Relaxed structures from a DFT study of the aqueous cleavage of the Zr-O bond of Zr(OH)F2-OZr(OH)3 (a cluster model of ZrO2) by H2O2 (keeping its O-O bond); 3 further explicit waters

They can include metastable forms and fragments. Learned potentials proposed many of the starting structures.

The reactants' complex (2 F, 12 H, 10 O and 2 Zr atoms, singlet), relaxed in B3LYP-D4 in a continuum of water:
26
pbc="F F F"
O -1.628 1.571 2.551
Zr -0.905 0.671 0.922
O -0.641 1.632 -0.878
O -1.159 -1.318 0.455
O 0.994 0.519 1.361
Zr 2.675 -0.225 0.552
O 3.4 -1.213 2.135
F 3.834 1.392 0.72
F 3.841 -1.112 -0.849
O -2.408 0.076 -2.264
O -1.701 -1.181 -2.214
O 1.843 0.786 -1.384
O -3.229 0.649 0.362
O 1.342 -1.998 -0.024
H -1.058 1.897 3.263
H -0.798 2.58 -1.002
H -1.762 -1.91 0.929
H 3.015 -1.309 3.017
H -1.718 0.732 -1.971
H -1.561 -1.324 -1.237
H 1.914 0.332 -2.237
H 0.917 1.155 -1.321
H -3.726 1.477 0.457
H -3.283 0.404 -0.588
H 1.443 -2.409 -0.895
H 0.359 -1.872 0.136

The products' complex (2 F, 12 H, 10 O and 2 Zr atoms, singlet), relaxed in B3LYP-D4 in a continuum of water:
26
pbc="F F F"
O -0.11 2.319 3.096
Zr -0.654 0.627 2.197
O 1.234 0.413 0.976
O 0.158 -0.65 3.496
O -2.59 0.613 2.709
Zr 0.483 -0.3 -2.723
O 2.449 -1.514 -2.431
F -1.331 -0.201 -3.596
F 1.342 -0.216 -4.518
O 1.43 1.102 -1.524
O 0.071 1.548 -1.917
O -0.15 -1.74 -1.427
O -1.246 -1.126 0.849
O -1.197 1.823 0.334
H -0.201 3.254 2.869
H 1.325 0.68 0.002
H 0.241 -1.613 3.509
H 2.705 -1.732 -1.519
H -2.191 -1.316 0.751
H -3.29 -0.008 2.466
H 0.219 -2.633 -1.378
H 1.739 -0.407 1.09
H 3.253 -1.179 -2.862
H -0.81 -1.353 -0.035
H -0.733 1.704 -0.558
H -2.145 1.905 0.147

An intermediate (2 F, 12 H, 10 O and 2 Zr atoms, singlet), relaxed in B3LYP-D4 in a continuum of water:
26
pbc="F F F"
O -1.338 -1.733 -1.422
Zr 0.622 -1.301 -0.966
O 0.249 0.91 -1.444
O 1.306 -3.024 -0.239
O -0.205 -0.722 1.003
Zr -1.635 0.7 1.686
O -2.857 -0.463 0.203
F -0.813 0.442 3.503
F -3.415 1.07 2.499
O -0.619 2.458 1.466
O -1.362 2.126 0.222
O 2.042 1.999 1.17
O 2.466 -0.245 -0.128
O 1.372 -1.422 -2.788
H -1.636 -1.781 -2.342
H -0.003 1.11 -2.358
H -3.606 -0.029 -0.235
H -2.33 -0.977 -0.508
H -0.358 1.444 -0.843
H 2.319 0.626 0.359
H 1.068 2.188 1.243
H 1.572 -0.954 -3.608
H 1.31 -3.401 0.651
H 3.042 -0.785 0.436
H 2.421 2.772 0.724
H 0.389 -1.008 1.715

An intermediate (2 F, 12 H, 10 O and 2 Zr atoms, singlet), relaxed in B3LYP-D4 in a continuum of water:
26
pbc="F F F"
O -1.255 2.619 1.118
Zr -0.526 1.493 -0.812
O -2.034 2.416 -1.737
O 0.114 0.221 -2.266
O 0.543 0.336 0.686
Zr 0.779 -1.774 1.17
O 0.88 -1.993 -1.118
F 1.645 -1.315 2.939
F 1.373 -3.687 1.179
O -1.231 -2.142 0.81
O -0.95 -1.935 2.251
O 3.024 -1.306 0.564
O -2.168 0.065 -0.118
O 0.891 2.891 -0.95
H -1.037 2.202 1.967
H 3.72 -1.478 1.217
H 3.347 -1.666 -0.278
H 0.361 -2.731 -1.473
H -2.997 2.334 -1.719
H -1.865 -0.837 0.249
H -2.202 2.832 1.165
H 1.03 3.729 -0.489
H -0.336 0.101 -3.115
H -2.9 -0.1 -0.732
H 1.207 0.895 1.119
H 0.585 -1.17 -1.626

An intermediate (2 F, 12 H, 10 O and 2 Zr atoms, singlet), relaxed in B3LYP-D4 in a continuum of water:
26
pbc="F F F"
O -1.534 -3.033 1.298
Zr -0.351 -1.684 0.479
O -1.234 0.099 1.532
O 1.122 -1.488 1.876
O 0.622 0.202 -0.806
Zr -0.219 2.479 -1.216
O 1.189 2.852 0.152
F -0.676 4.335 -1.715
F 0.465 1.955 -3.027
O -2.019 1.403 -1.429
O -1.886 2.009 -0.074
O 2.661 0.43 0.812
O -1.97 -1.085 -0.954
O 0.668 -2.727 -0.841
H -1.781 -3.923 1.01
H -0.699 0.488 2.241
H 3.55 0.138 0.562
H 1.76 2.222 0.625
H -1.529 0.869 0.933
H -2.87 -1.391 -0.761
H 2.25 -0.317 1.327
H 1.243 -2.643 -1.612
H 0.924 -1.255 2.796
H -2.029 -0.081 -1.186
H 1.511 0.309 -0.339
H 0.831 -0.165 -1.683

An intermediate (2 F, 12 H, 10 O and 2 Zr atoms, singlet), relaxed in B3LYP-D4 in a continuum of water:
26
pbc="F F F"
O 0.665 2.795 -1.128
Zr 0.044 2.153 0.655
O -0.713 0.601 2.08
O 1.728 2.236 1.711
O 1.017 0.009 -0.22
Zr -0.203 -2.07 -0.792
O -1.733 -0.831 -1.535
F 0.791 -1.565 -2.497
F -1.033 -3.779 -1.346
O 0.061 -2.393 1.218
O -1.193 -1.641 1.014
O 1.854 -3.172 -0.642
O -1.801 1.391 -0.359
O -0.913 3.715 1.419
H 0.314 2.627 -2.014
H -0.935 -0.325 1.665
H 2.267 -3.506 -1.454
H -1.72 -0.689 -2.494
H -0.167 0.439 2.866
H -1.79 0.477 -0.862
H 1.988 -3.853 0.037
H -1.454 4.365 0.949
H 2.318 1.593 2.126
H -2.604 1.394 0.184
H 1.696 -0.232 0.437
H 1.515 0.259 -1.019

An intermediate (2 F, 12 H, 10 O and 2 Zr atoms, singlet), relaxed in B3LYP-D4 in a continuum of water:
26
pbc="F F F"
O 2.252 1.732 -0.96
Zr 0.263 0.517 -1.285
O 1.797 -1.294 -1.574
O 0.703 0.865 -3.21
O 0.668 -0.03 0.627
Zr 0.197 -1.55 1.736
O -0.599 0.097 3.109
F 1.058 -2.098 3.46
F 1.593 -2.701 0.758
O -1.83 -1.849 1.449
O -1.206 -2.579 0.336
O -1.895 1.96 1.741
O -1.253 -0.871 -1.53
O -0.885 2.108 -0.77
H 2.449 2.472 -1.558
H -1.548 2.029 0.809
H -2.83 1.726 1.644
H -1.122 0.805 2.62
H 1.793 -1.917 -0.81
H -1.308 -1.939 -0.483
H 2.446 2.047 -0.062
H -1.223 2.81 -1.344
H 1.445 0.799 -3.825
H -1.586 -1.155 -2.393
H 1.737 -1.835 -2.377
H -1.115 -0.151 3.892

An intermediate (2 F, 12 H, 10 O and 2 Zr atoms, singlet), relaxed in B3LYP-D4 in a continuum of water:
26
pbc="F F F"
O 1.483 2.355 -0.738
Zr 0.408 0.335 -1.236
O 0.885 -0.301 3.459
O 2.053 0.136 -2.395
O 0.913 -0.596 0.417
Zr -0.022 -1.7 1.816
O -1.43 0.12 1.862
F 1.53 -2.76 2.531
F -1.347 -2.25 3.257
O -1.463 -2.455 0.284
O -0.345 -3.355 0.593
O -0.399 1.489 -3.155
O -0.74 -1.284 -1.844
O -1.144 1.411 -0.369
H 1.215 2.851 0.052
H -0.108 1.192 -4.032
H -1.352 1.658 -3.231
H -2.36 -0.048 2.072
H 1.844 -0.338 3.606
H -1.227 -2.041 -0.64
H 2.453 2.386 -0.767
H -1.406 0.695 1.026
H 2.533 0.777 -2.937
H -1.321 -1.279 -2.618
H 0.653 0.641 3.413
H -1.308 2.362 -0.425

An intermediate (2 F, 12 H, 10 O and 2 Zr atoms, singlet), relaxed in B3LYP-D4 in a continuum of water:
26
pbc="F F F"
O 1.111 1.127 -2.573
Zr 1.399 -0.444 -1.281
O 1.574 -2.135 0.25
O 2.591 -1.594 -2.416
O -0.529 -0.632 -1.001
Zr -1.962 0.541 -0.246
O -1.988 -0.25 1.652
F -3.51 -0.412 -1.016
F -3.052 2.197 0.158
O -0.326 1.68 2.364
O -0.241 1.783 0.929
O -1.237 1.933 -1.866
O 2.061 0.81 0.211
O -0.063 -2.032 2.303
H 1.764 1.625 -3.083
H 2.445 -2.441 0.547
H 2.407 -2.469 -2.785
H -2.813 -0.318 2.156
H -0.943 0.901 2.44
H 0.701 1.446 0.723
H -1.353 2.892 -1.783
H -0.811 -1.419 2.074
H -0.305 1.753 -2.23
H 2.589 0.466 0.948
H -0.479 -2.892 2.471
H 0.969 -2.116 1.055

An intermediate (2 F, 12 H, 10 O and 2 Zr atoms, singlet), relaxed in B3LYP-D4 in a continuum of water:
26
pbc="F F F"
O 1.643 0.682 -3.126
Zr 1.193 -0.386 -1.476
O 0.911 -1.647 0.505
O 1.45 -2.182 -2.351
O -0.795 -0.16 -1.407
Zr -2.217 0.226 -0.133
O -1.452 -0.923 1.445
F -3.637 -1.053 -0.655
F -2.982 1.881 -0.969
O -0.492 1.359 2.335
O -0.7 1.669 0.943
O -3.562 1.045 1.621
O 1.502 1.196 -0.119
O 3.428 -0.754 -0.837
H 1.647 1.648 -3.184
H 1.592 -1.515 1.181
H 1.882 -3.005 -2.089
H -1.992 -1.496 2.007
H -0.762 0.398 2.337
H 0.262 1.523 0.517
H -3.968 1.92 1.513
H 3.969 -1.308 -1.422
H -3.17 1.042 2.51
H 2.238 1.278 0.503
H 3.98 0.007 -0.595
H 0.033 -1.446 0.948

The reactants' complex (2 F, 12 H, 10 O and 2 Zr atoms, singlet), relaxed in B3LYP-D4 in a continuum of water:
26
pbc="F F F"
O 2.284 0.079 -3.113
Zr 1.668 -0.906 -1.489
O 1.057 -2.007 0.467
O 2.327 -2.708 -2.085
O -0.271 -0.475 -1.538
Zr -1.855 -0.043 -0.483
O -1.025 -0.655 1.344
F -2.911 -1.715 -0.708
F -3.047 0.967 -1.741
O 0.884 0.87 2.439
O 1.264 1.705 1.328
O -3.494 0.759 1.011
O 2.786 0.184 -0.144
O -0.948 2.01 -0.08
H 2.165 0.969 -3.469
H 1.739 -2.137 1.144
H 2.042 -3.547 -1.696
H -1.573 -0.988 2.071
H 0.143 0.313 2.057
H 1.888 1.117 0.781
H -3.247 0.927 1.934
H -0.094 1.972 0.445
H -4.068 1.496 0.746
H 3.522 0.714 -0.486
H -1.51 2.676 0.347
H 0.272 -1.578 0.92

An intermediate (2 F, 12 H, 10 O and 2 Zr atoms, singlet), relaxed in B3LYP-D4 in a continuum of water:
26
pbc="F F F"
O 3.193 1.01 -0.71
Zr 1.564 -0.098 -0.787
O 2.027 -1.664 0.474
O 1.887 -0.94 -2.572
O -0.497 -0.81 -0.763
Zr -1.845 -1.496 0.787
O -1.635 0.424 1.539
F -3.239 -1.918 2.15
F -3.154 -1.667 -0.697
O -0.737 -3.195 1.146
O -0.006 -2.165 1.903
O -1.783 2.32 -0.42
O 0.899 0.978 1.154
O 0.449 1.685 -1.684
H 3.619 1.843 -0.478
H 0.86 -2.003 1.351
H -1.836 1.65 0.309
H -1.954 0.634 2.43
H 2.84 -1.652 1.001
H -0.067 0.823 1.388
H -0.413 1.952 -1.237
H 0.958 2.498 -1.823
H 1.343 -1.596 -3.03
H 1.03 1.938 1.156
H -2.58 2.183 -0.953
H -0.921 -0.732 -1.631

An intermediate (2 F, 12 H, 10 O and 2 Zr atoms, singlet), relaxed in B3LYP-D4 in a continuum of water:
26
pbc="F F F"
O 3.377 1.115 -0.869
Zr 1.578 0.214 -0.857
O 2.101 -1.263 0.509
O 1.79 -0.782 -2.594
O -0.486 -0.575 -0.578
Zr -1.635 -1.234 1.102
O -1.078 0.827 1.844
F -2.631 -1.304 2.829
F -2.822 -2.472 0.07
O -0.475 -2.913 1.409
O 0.251 -1.824 2.073
O 0.585 1.729 -2.338
O -3.323 0.143 0.298
O 0.835 1.69 0.454
H 3.751 1.755 -0.248
H 1.081 -1.62 1.441
H -0.277 1.247 1.334
H -0.882 0.899 2.791
H 2.989 -1.299 0.892
H -3.797 -0.109 -0.511
H 0.231 1.417 -3.186
H 1.427 2.361 0.82
H 1.521 -0.654 -3.513
H -3.158 1.099 0.238
H -0.068 2.349 -1.976
H -0.885 -0.797 -1.433

An intermediate (2 F, 12 H, 10 O and 2 Zr atoms, singlet), relaxed in B3LYP-D4 in a continuum of water:
26
pbc="F F F"
O 3.384 1 -0.481
Zr 1.637 0.095 -0.831
O 1.915 -1.497 0.438
O 2.008 -0.759 -2.585
O -0.485 -0.372 -0.743
Zr -1.804 -1.089 0.835
O -1.01 0.485 2.007
F -3.002 -1.693 -0.687
F -3.13 -1.611 2.243
O -0.947 -2.985 0.725
O -0.132 -2.262 1.71
O -3.154 0.753 0.365
O 0.838 1.594 0.659
O 0.942 1.866 -2.196
H 3.691 1.652 0.163
H 0.746 -2.012 1.21
H -3.272 1.425 1.056
H -0.564 0.189 2.815
H 2.765 -1.67 0.868
H 0.082 1.211 1.25
H 0.32 2.505 -1.809
H 0.591 1.646 -3.074
H 1.949 -0.512 -3.517
H 1.481 2.024 1.242
H -4.025 0.608 -0.038
H -0.824 -0.59 -1.625

A reactant or product on its own (2 F, 2 H, 3 O and 1 Zr atoms, singlet), relaxed in B3LYP-D4 in a continuum of water:
8
pbc="F F F"
O 1.676 0.972 0.309
O 0.414 1.075 1.061
Zr -0.156 -0.186 -0.446
O -1.98 -0.504 0.093
F 0.739 -1.93 -0.406
F -0.217 0.703 -2.191
H 2.264 0.458 0.898
H -2.741 -0.588 0.681
